Simulation summary

We ran MACE-MPA-0 (machine-learned potential) on LaLuO3 [C2/m] and found that its average volume per atom is 14.8 Å³ per atom.

When Si₂CGe(100) surface [C2] (film 6.9 angstroms in thickness) is calculated with HSE06, the computed E_gap is 0.92 eV.

We ran PBEsol on the (101) surface of Nb5Pd4Au [P4/mmm] (11.1 Å film) and found that its E_vac − E_F is 4.34 eV.

We ran PBEsol+SOC on U₂O₂Te(101) surface [I4/mmm] (film 3.7 angstroms in thickness) and found that its magnetization M is 1.04 μB per atom.

We ran r2SCAN on a sheet of SnSe₅ [C2/m] (2L) and found that its IP is 5.95 eV.

When Au₄GaSnSb₂(100) surface [I4/mmm] (film 5.6 angstroms in thickness) is calculated with HISS (remark: doubtful), the DOS within ~0.2 eV of E_F is 0.465 states/eV per atom.

We ran PBEsol on Cs₂PoI₆(111) surface [Fm3̄m] (film 13.5 angstroms in thickness) and found that its EA is 4.23 eV.

We ran PBEsol on Zr₂BTe [P6₃/mmc] and found that its DOS within ~0.4 eV of E_F is 0.451 states/eV per atom.